Simulation summary

Calculations on LiNbO3 (space group R3c) (LiNbO3 prototype, fully relaxed shear in the (0001)[2-1-10] slip system) with DFT-r2SCAN yield a Nb-O bond length (most elongated bond of this type) under a shear strain of 14% of 2.511 angstrom, a Nb-O bond length (most elongated bond of this type) under a shear strain of 14.8% of 2.547 angstrom, a Nb-O bond length (most elongated bond of this type) under a shear strain of 15.8% of 2.583 angstrom and a Nb-O bond length (most elongated bond of this type) under a shear strain of 17.5% of 2.662 angstrom.